At the DFT (PBEsol) level, the (100) face of strontium zirconium titanium oxide Sr2ZrTiO6 (I4/m, no. 87) (5.6 Å film) shows an avg. NN distance rNN of 2.003 Å, an extent of the slab's atomic coordinates along the surface normal of 4.775 Å and a closest atom–atom distance of 1.764 Å.
At the DFT (PBE) level, the (10-10) face of sodium lithium iodide Na3LiI4 (R-3m, no. 166) (3.9 Å film) shows an avg. NN distance rNN of 2.870 Å, an extent of the slab's atomic coordinates along the surface normal of 3.670 Å and a closest atom–atom distance of 2.556 Å.
According to DFT (PBE), Ga2PAs(100) (C2/m, no. 12) (6.6 Å film) has an avg. NN distance rNN of 2.364 Å, an extent of the slab's atomic coordinates along the surface normal of 7.257 Å and a closest atom–atom distance of 2.340 Å.
At the PBE+D3(BJ) level, a sheet of ZrMoS4 (Cm) (2 layers) shows an avg. NN distance rNN of 2.446 Å, a vertical height h between the lowest and highest atoms of 9.094 Å and a mean interlayer distance of 5.881 Å.
At the DFT (PBEsol) level, the (11-20) face of silver chromium disulfide (AgCrS2) (R3m, no. 160) (3.5 Å film) shows an avg. NN distance rNN of 2.297 Å, an extent of the slab's atomic coordinates along the surface normal of 2.236 Å and a closest atom–atom distance of 2.236 Å.
At the DFT (PBEsol) level, the (11-20) surface of AgTaO3 (R-3c) (8.2 Å film) shows an avg. NN distance rNN of 2.001 Å, an extent of the slab's atomic coordinates along the surface normal of 7.501 Å and a closest atom–atom distance of 1.855 Å.
According to DFT (PBE), LiBGeO4(100) (I-4, no. 82) (9.1 Å film) has an avg. NN distance rNN of 1.578 Å, an extent of the slab's atomic coordinates along the surface normal of 8.215 Å and a closest atom–atom distance of 1.451 Å.
According to DFT (PBE), the (010) face of sodium platinum oxide Na2PtO2 (Immm, no. 71) (7.0 Å film) has an avg. NN distance rNN of 2.148 Å, an extent of the slab's atomic coordinates along the surface normal of 4.622 Å and a closest atom–atom distance of 2.063 Å.
According to r²SCAN+D3(BJ), a two-dimensional crystal of hafnium zirconium sulfide HfZrS4 (C2/m, no. 12) (2 layers) has an avg. NN distance rNN of 2.543 Å, a vertical height h between the lowest and highest atoms of 8.771 Å and a mean interlayer distance of 5.875 Å.
According to DFT (PBE), intermetallic Li3Al2(0001) (R-3m, no. 166) (18.8 Å film) has an avg. NN distance rNN of 2.713 Å, an extent of the slab's atomic coordinates along the surface normal of 17.64 Å and a closest atom–atom distance of 2.680 Å.
According to DFT (PBEsol), the (100) face of manganese vanadium oxide MnVO4 (Cmmm, no. 65) (6.3 Å film) has an avg. NN distance rNN of 1.810 Å, an extent of the slab's atomic coordinates along the surface normal of 5.891 Å and a closest atom–atom distance of 1.724 Å.
At the DFT (PBEsol) level, a film, in (001) orientation, of metallic lead (Pb) (about 7 Å thick, with Sb for the outermost Pb) shows an avg. NN distance rNN of 3.362 Å, a vertical height h between the lowest and highest atoms of 4.568 Å and a substituent–host NN distance in the slab of 3.362 Å.
According to DFT (PBE), the (11-20) face of bismuth ruthenium oxide BiRuO3 (R3c, no. 161) (5.8 Å film) has an avg. NN distance rNN of 2.004 Å, an extent of the slab's atomic coordinates along the surface normal of 4.987 Å and a closest atom–atom distance of 1.825 Å.
According to DFT (PBEsol), the (0001) surface of hexagonal Na3Bi (P63/mmc) (9.6 Å film) has an avg. NN distance rNN of 3.144 Å, an extent of the slab's atomic coordinates along the surface normal of 7.753 Å and a closest atom–atom distance of 3.129 Å.
According to rev-vdW-DF2, a two-dimensional crystal of copper aluminium diselenide (CuAlSe2) (Amm2, no. 38) (1 layer) has an avg. NN distance rNN of 2.501 Å, a vertical height h between the lowest and highest atoms of 3.182 Å and a unit-cell parameter a of 3.536 Å.
According to DFT (PBEsol), the (010) face of scandium indium nitride Sc3In2N5 (Immm, no. 71) (6.9 Å film) has an avg. NN distance rNN of 2.229 Å, an extent of the slab's atomic coordinates along the surface normal of 4.620 Å and a closest atom–atom distance of 2.151 Å.
At the DFT (PBE) level, the (11-20) surface of Al2AsSb (R3m) (6.3 Å film) shows an avg. NN distance rNN of 2.524 Å, an extent of the slab's atomic coordinates along the surface normal of 4.943 Å and a closest atom–atom distance of 2.451 Å.
At the DFT (PBEsol) level, the (100) surface of PtNiGe (Pmmn) (4.2 Å film) shows an avg. NN distance rNN of 2.358 Å, an extent of the slab's atomic coordinates along the surface normal of 3.337 Å and a closest atom–atom distance of 2.295 Å.
At the r2SCAN meta-GGA level, intermetallic ThAg2(11-20) (P6/mmm, no. 191) (12.0 Å film) shows an avg. NN distance rNN of 2.950 Å, an extent of the slab's atomic coordinates along the surface normal of 9.786 Å and a closest atom–atom distance of 2.795 Å.
According to DFT (PBE), the (010) face of hafnium zirconium nitride HfZr2N3 (Pmmn, no. 59) (4.6 Å film) has an avg. NN distance rNN of 2.234 Å, an extent of the slab's atomic coordinates along the surface normal of 2.438 Å and a closest atom–atom distance of 2.171 Å.
At the r2SCAN meta-GGA level, intermetallic WMo2(110) (I4/mmm, no. 139) (8.9 Å film) shows an avg. NN distance rNN of 2.662 Å, an extent of the slab's atomic coordinates along the surface normal of 6.575 Å and a closest atom–atom distance of 2.651 Å.
At the DFT (PBE) level, the (010) surface of Ga3AlAs2Bi2 (Cm) (8.6 Å film) shows an avg. NN distance rNN of 2.559 Å, an extent of the slab's atomic coordinates along the surface normal of 7.333 Å and a closest atom–atom distance of 2.472 Å.
According to DFT (PBEsol), B1 aluminum nitride(001) (6.1 Å film) has an avg. NN distance rNN of 2.014 Å, an extent of the slab's atomic coordinates along the surface normal of 4.139 Å and a closest atom–atom distance of 1.999 Å.
At the DFT (PBEsol) level, the (11-20) face of calcium aluminum silicide CaAl2Si2 (P-3m1, no. 164) (6.2 Å film) shows an avg. NN distance rNN of 2.580 Å, an extent of the slab's atomic coordinates along the surface normal of 4.517 Å and a closest atom–atom distance of 2.461 Å.
At the r²SCAN+D3(BJ) level, a two-dimensional crystal of HfSSe (Cm, no. 8) (2 layers) shows an avg. NN distance rNN of 2.573 Å, a vertical height h between the lowest and highest atoms of 9.330 Å and a mean interlayer distance of 6.102 Å.
According to DFT (PBE), the (10-11) face of cobalt aluminide (CoAl) (R-3m, no. 166) (4.7 Å film) has an avg. NN distance rNN of 2.374 Å, an extent of the slab's atomic coordinates along the surface normal of 3.373 Å and a closest atom–atom distance of 2.345 Å.
According to PBE+D3(BJ), a two-dimensional crystal of tantalum vanadium selenide Ta3VSe8 (C2/m, no. 12) (2 layers) has an avg. NN distance rNN of 2.521 Å, a vertical height h between the lowest and highest atoms of 9.706 Å and a mean interlayer distance of 6.307 Å.
At the DFT (PBEsol) level, the (11-20) face of gallium aluminum phosphide GaAlP2 (R3m, no. 160) (3.9 Å film) shows an avg. NN distance rNN of 2.286 Å, an extent of the slab's atomic coordinates along the surface normal of 2.348 Å and a closest atom–atom distance of 2.279 Å.
At the DFT (PBEsol) level, the (11-20) surface of LiSbTe2 (R-3m) (6.4 Å film) shows an avg. NN distance rNN of 2.919 Å, an extent of the slab's atomic coordinates along the surface normal of 4.133 Å and a closest atom–atom distance of 2.867 Å.
According to DFT (PBEsol), the (11-20) face of cobalt nickel silicide CoNiSi4 (R-3m, no. 166) (5.7 Å film) has an avg. NN distance rNN of 2.291 Å, an extent of the slab's atomic coordinates along the surface normal of 3.825 Å and a closest atom–atom distance of 2.274 Å.
At the r2SCAN meta-GGA level, the (001) face of hafnium tantalum germanide HfTa2Ge6 (C222, no. 21) (6.8 Å film) shows an avg. NN distance rNN of 2.652 Å, an extent of the slab's atomic coordinates along the surface normal of 4.972 Å and a closest atom–atom distance of 2.567 Å.
At the r2SCAN meta-GGA level, the (101) face of titanium nickel silicide TiNiSi4 (P4/mmm, no. 123) (9.5 Å film) shows an avg. NN distance rNN of 2.362 Å, an extent of the slab's atomic coordinates along the surface normal of 7.894 Å and a closest atom–atom distance of 2.304 Å.